Calculated properties

According to DFT (r2SCAN), ScNiP [P6_3/mmc] has a ΔH_f of -1.25 eV/atom.
According to r2SCAN+rVV10, thallium trichloride [C2/m] has a ΔH_f of -0.94 eV/atom. In the lab, TlCl3 (C2/m) shows a formation enthalpy of -315 kJ/mol (YCl3 type).
According to DFT (r2SCAN), RbVO2(IO3)2 [P-1] has a ΔH_f of -1.22 eV/atom.
According to DFT (r2SCAN), Na3Sc2(PO4)3 [R32] has a ΔH_f of -2.82 eV/atom.